We ran r2SCAN on r2SCAN+rVV10 geometries on a surface Ru atom (bonded to O and 9 Ru, and to Zn of the adsorbate; 1.1 Å below the adsorbate-free surface's top heavy atom; one of 3 alike) beside the adsorbed product of the step ZnEt2 → ZnEt* + Et* on (2×2)-O/Ru(0001) (0.25 ML, hcp hollow) (at a coverage of 0.99/nm²) (remark: the product may have lower forms) and found that its Bader charge of Ru (ground state) is 0.15 e and its Bader charge of Ru (with the core hole, counting its charge) is -0.15 e.